lone Rh adatom at a step of Cu(100) whose edge runs along a close-packed row by transition-state theory on RPBE with r²SCAN+rVV10's prefactor (remark: the same calculation in r2SCAN+rVV10 missed its lab check on barriers; the adatom is metastable, as it's lower once it enters or rearranges the surface) → hop-over (roll-over) step-descent rate per path at 25 °C 3.3e-11 s⁻¹, hop-over (roll-over) step-descent rate per path at 100 °C 1.5e-06 s⁻¹, hop-over (roll-over) step-descent rate per path at 250 °C 0.30 s⁻¹, hop-over (roll-over) step-descent rate per path at 400 °C 270 s⁻¹
single Rh adatom at an Ta-substituted A-type step of Rh(111), with every second edge atom replaced by Ta by transition-state theory on r²SCAN+rVV10 with PBEsol's prefactor (remark: this method missed its lab check on barriers; the slab's magnetism may be an artefact; the added element's arrangement is assumed) → hop-over (roll-over) step-descent rate per path at 25 °C 200 s⁻¹, hop-over (roll-over) step-descent rate per path at 100 °C 21000 s⁻¹, hop-over (roll-over) step-descent rate per path at 250 °C 4.4e+06 s⁻¹, hop-over (roll-over) step-descent rate per path at 400 °C 8.4e+07 s⁻¹
single Ru adatom at a square-microfacet (A-type) step on Ru(0001) with Sn occupying every third site along its edge by transition-state theory on RPBE with PBEsol's prefactor (remark: the same calculation in r2SCAN+rVV10 missed its lab check on barriers; the adatom is metastable, as it's lower once it enters or rearranges the surface; functionals disagree on its spin; the added element's arrangement is assumed) → hop-over (roll-over) step-descent rate per path at 25 °C 0.029 s⁻¹, hop-over (roll-over) step-descent rate per path at 100 °C 21 s⁻¹, hop-over (roll-over) step-descent rate per path at 250 °C 37000 s⁻¹, hop-over (roll-over) step-descent rate per path at 400 °C 2.3e+06 s⁻¹